Computed values

ordered Si2.5Ge0.5C2 [#8] (-0.5% uniaxial deformation along [100]) was studied in GGA-PBE, where its D(E) averaged from about 0.2 eV below to about 0.2 eV above E_F equals 0.095 states/eV per atom, its total energy per atom referenced to zero strain equals 0.318 meV/atom and its uniaxial tensile stress (negative in compression) equals -1.748 GPa.

Al6Si [#12] was studied in PET-OMat-S (machine-learned potential), where its mean atomic volume equals 16.2 Å³ per atom.

Within PBE+D3(BJ), SnSSe [P-3m1] is found to have a mean atomic volume of 23.0 Å³ per atom.

An atomically thin sheet of PtS2Se2Zr (+1.5% in-plane biaxial strain) was studied in GFN1-xTB (tight binding) (remark: doubtful: this method may have relaxed the cell to another structure than the given one), where its conduction-band effective mass equals 0.66 m_0.